{"compound": "clinopyroxene LiGe2VO6", "method": "r2SCAN+U", "density of states effective mass for electrons [m₀]": 12, "NC (300 K) [cm⁻³]": 1.1e+21, "energy difference from the first conduction band to the next with the same spin [eV]": 0.00, "mh* [m₀]": 29, "hole DOS mass mdh [m₀]": 18, "Nv at 300 K [cm⁻³]": 1.9e+21}
{"compound": "In2CrTiF8", "space_group": "P-1", "method": "r2SCAN+U+rVV10", "density of states effective mass for electrons [m₀]": 5.3, "NC (300 K) [cm⁻³]": 3.1e+20, "energy difference from the first conduction band to the next with the same spin [eV]": 0.06, "mh* [m₀]": 2.0, "hole DOS mass mdh [m₀]": 3.4, "Nv at 300 K [cm⁻³]": 1.5e+20}